{"compound": "CuAl₂", "space_group": "I4/mcm, no. 140", "system": "suspended (101)-oriented film, 1.12 nm in thickness,, conduction along [11̄1̄] at 300 K, slab of 18 atomic layers cleaved to leave Al 0.34 Å above the underlying Cu plane on each face, ordered array of 4.3 H adatoms per nm² on the upper face", "method": "DFT-r2SCAN", "remark": "not checked against measurements", "ballistic conductance normalised to width [G₀/nm]": 6.87, "ballistic electrical conductance divided by cross-section area [×10¹⁵ S/m²]": 0.474, "area-normalized ballistic conductance relative to bulk": 0.496, "conductivity relative to bulk at the same constant relaxation time": 0.319}